Computed values

transition-state theory on ωB97M-V//r2SCAN+rVV10 run on α-cristobalite SiO2(101) with 4.9 single silanols per nm², reaction O-GaMe2* + H2O + H2O → O-GaMe(OH)* + CH4 + H2O (co-reactant's ligand exchange; following O-H* + GaMe3 → O-GaMe2* + CH4; the grafted Ga is bonded to one O and one OH of the surface), 1.63 nm² cell (remark: r2SCAN+rVV10 missed its lab check on barriers) finished: log10[k(100 °C)/s⁻¹], starting from the adsorbed state = -4.0, log10[k(200 °C)/s⁻¹], starting from the adsorbed state = -0.5, log10[k(300 °C)/s⁻¹], starting from the adsorbed state = 1.8, log10[k(400 °C)/s⁻¹], starting from the adsorbed state = 3.4
transition-state theory on HSE06-D3(BJ)//r2SCAN+rVV10 run on Br-terminated Si(100)-(2×1), one Br per dimer atom, etch step (*Si)SiBr3 + *Si-Br → *Si-*Si + SiBr4(g), where the two that stay were already bonded before the step (SiBr4 leaving, with a neighbour's Br; once the site has reacted with 2 HBr), 1.18 nm² surface cell (remark: r2SCAN+rVV10 missed its lab check on barriers; includes the strain of a crowded layer) finished: lg(k/s⁻¹) for passage over the barrier at 25 °C = -1.1, lg(k/s⁻¹) for passage over the barrier at 250 °C = 5.3, lg(k/s⁻¹) for passage over the barrier at 600 °C = 8.8
transition-state theory on HSE06-D3(BJ)//r2SCAN+rVV10 with a CCSD(T) cluster correction run on otherwise H-saturated Si(110), reaction SiH3CH3(g) → SiH2CH3* + H* (dissociative adsorption) at two bonded surface atoms (bare Ge and bare Ge), 1.25 nm² surface cell (remark: r2SCAN+rVV10 missed its lab check on barriers) finished: log10[k(800 °C)/s⁻¹], starting from the adsorbed state = 8.3, log10[k(1000 °C)/s⁻¹], starting from the adsorbed state = 8.9